Calculated properties

r²SCAN predicts that FeGdSi (P4/nmm) (wavelength: 633, thickness: 10) has a smallest principal plasma frequency ħω_p of 2.34 eV, a R(633 nm) of 48 %, a Q$_{LSP}$ (−ε′/ε″) at 633 nm of 0.00, a lightness L* of 73, a red–green coordinate a* of 1 and a CIELAB b* of 3.

r²SCAN gives Hf$_{3}$MnN$_{3}$ (P4/mmm) (wavelength: 633, thickness: 10) a smallest principal plasma frequency ħω_p of 3.06 eV and a Q$_{LSP}$ (−ε′/ε″) at 633 nm of 0.00.